Calculated properties

| crystal | case | method | remark | result |
|---|---|---|---|---|
| SiCl₂I(ads) → SiCl₂(ads) + I(ads) on TiSi(210) (Si termination, b < c < a setting) | - | harmonic transition-state theory on rev-vdW-DF2 | this method missed its lab check on barriers | log₁₀ of the forward rate constant k_f (s⁻¹) at 200 °C 11.9; log₁₀ of the forward rate constant k_f (s⁻¹) at 300 °C 12.0; log₁₀ of the forward rate constant k_f (s⁻¹) at 400 °C 12.1; log10(k_rev/s⁻¹) at 300 °C, per site at unit coverages 11.2 |
| the reaction CH2CH* → C2H2* + H* on Ni-terminated δ-Ni2Si(100) (axes b < a < c) | - | harmonic transition-state theory on RPBE//rev-vdW-DF2 | - | log₁₀ of the forward rate constant k_f (s⁻¹) at 200 °C 2.2; log₁₀ of the forward rate constant k_f (s⁻¹) at 300 °C 4.1; log₁₀ of the forward rate constant k_f (s⁻¹) at 400 °C 5.4; log10(k_rev/s⁻¹) at 300 °C, per site at unit coverages 7.2 |
| reaction dmap* + HI* → Hdmap* + I* on Ni(111) | Hdmap: 1-dimethylamino-2-propanol, dmap: 1-dimethylamino-2-propoxide | harmonic transition-state theory on r2SCAN+rVV10//rev-vdW-DF2 | the same calculation in rev-vdW-DF2 missed its lab check on barriers; the path may rise further; only an estimate, as no saddle converged | log10 of the forward rate constant in site⁻¹ s⁻¹ at 200 °C and unit coverages 4.9; log10 of the forward rate constant in site⁻¹ s⁻¹ at 300 °C and unit coverages 6.3; log10 of the forward rate constant in site⁻¹ s⁻¹ at 400 °C and unit coverages 7.3; log10(k_rev/s⁻¹) at 300 °C, per site at unit coverages -2.2 |
| elementary step Al(CH₃)₂F* + * → Al(CH₃)₂* + F* on Al₃Ti(110) with Al termination | - | harmonic transition-state theory on r2SCAN+rVV10//rev-vdW-DF2 | the same calculation in rev-vdW-DF2 missed its lab check on barriers; further bonds break past the saddle | log₁₀ of the forward rate constant k_f (s⁻¹) at 200 °C 5.4; log₁₀ of the forward rate constant k_f (s⁻¹) at 300 °C 6.7; log₁₀ of the forward rate constant k_f (s⁻¹) at 400 °C 7.6; log10(k_rev/s⁻¹) at 300 °C, per site at unit coverages 10.3; log10 of the reactive sticking probability at 300 °C 0.0 |